Calculations on P replacing Ca in fluorite CaF2 with DD-RSH-CAM (remark: this charge state isn't settled) yield a distance from the P atom to its nearest neighbour, F (charge +3) of 1.55 Å, a displacement of the P atom from the lattice site (charge +3) of 0.61 Å, a distance from the P atom to its nearest neighbour, F (charge +1) of 1.70 Å, a displacement of the P atom from the lattice site (charge +1) of 0.58 Å, a distance from the P atom to its nearest neighbour, F (charge 0) of 1.64 Å and a displacement of the P atom from the lattice site (charge 0) of 0.37 Å.